DFT results

HfTa2N (space group P4/nmm), (001) surface
functional: PET-MAD
adsorption energy of whole H2O by a learned potential, which relaxed the structures: -0.72 eV

HgCu2SiTe3Se (space group Cm, No. 8)
functional: r2SCANh
calculated band gap: 0.69 eV

TiAlLiO4 (space group Imma, No. 74), neutral missing O atom
functional: r2SCAN
change of the net moment by a vacancy: 0.00 μB

SnHg2GeAs4 (space group I-4, No. 82)
functional: r2SCAN+rVV10
elongation of the equilibrium shape: 1.01
flatness of the equilibrium shape: 1
share of the equilibrium shape on its main form of face: 25 %
mean surface energy of the equilibrium shape: 0.607 J/m²
formation energy of a 5 nm particle: 0.113 eV per atom
sphericity of the equilibrium shape: 0.97

Bi2RhSr (space group P4/nmm, No. 129), (201) slab
functional: r2SCAN+rVV10
surface energy: 0.68 J/m²

holmium oxide fluoride (space group R-3m, No. 166)
functional: optB86b-vdW
remark: 4f moments left out
net moment: 0.00 μB per atom

Pr12Si5Se28 (space group P1, No. 1)
functional: r2SCAN+rVV10
volume: 26.1 Å³ per atom

Ni5Ge2 (space group P63cm, No. 185)
functional: PBEsol
net moment: 0.00 μB per atom

Hg(C5H3N6)2·2H2O (space group P21/c, No. 14)
functional: G0W0 with the Bethe-Salpeter equation (from r2SCAN)
energy of the lowest direct exciton by G0W0 and the Bethe-Salpeter equation: 3.41 eV
calculated binding energy of the exciton that the optical gap counts: 2.19 eV

AlFe5Mn2 (space group I4/mmm, No. 139), (001) slab
functional: RPBE
adsorption energy of O by RPBE: -0.877 eV

Gd2TiO5 (space group Pnma), neutral O vacancy, O-rich
functional: r2SCAN
defect formation energy: 5.92 eV

In2BaP2 (space group P21/m, No. 11)
functional: DD-r2SCANH with spin-orbit coupling
calculated band gap: 1.06 eV

ordered Mg0.5Cd0.5S (space group P-4m2, No. 115)
functional: r2SCAN
energy of formation: -1.23 eV per atom

HfLaSbO6 (space group P312, No. 149), (0001) slab
functional: r2SCAN
remark: about 2.1 eV more on a face of like energy
semilocal electron affinity: 1.27 eV
semilocal ionisation energy: 5.43 eV

Sc4SiN3 (space group P63/mmc), (10-10) surface
functional: r2SCAN
remark: on (10−10), with the saddle 0.01 eV below the gas
barrier to splitting gaseous H2 in r2SCAN: 0 eV

Ag2SrSi2 (space group I4/mmm, No. 139)
functional: r2SCAN
bulk modulus: 78 GPa

NaAlPo2 (space group I4/mcm)
functional: r2SCAN+rVV10
volume: 30.9 Å³ per atom

Tb3WO9B (space group P63, No. 173)
functional: r2SCAN
remark: 4f moments left out
net moment: 0.00 μB per atom

IrBaO2 (space group Cmcm, No. 63), neutral missing O atom, oxygen-rich environment
functional: r2SCAN
defect formation energy: 3.75 eV

Ga2Co3MnV2 (space group Pn-3m, No. 224), (111) slab
functional: r2SCAN
surface energy: 2.68 J/m²

Sc6TeO12 (space group R-3, No. 148)
functional: DD-r2SCANH with spin-orbit coupling
excess of the least direct gap over the band gap by DD-r2SCANH: 0.00 eV

niobium(II) sulfide (space group P-6m2, No. 187), (21-31) slab
functional: PBEsol
surface energy: 1.24 J/m²

Ti5Ba2O9 (space group P4/mmm, No. 123), (001) slab
functional: r2SCAN
adsorption energy of whole H2 in r2SCAN: -0.09 eV

ScK3Sb2 (space group Ibam, No. 72)
functional: r2SCAN+rVV10
bulk modulus: 16 GPa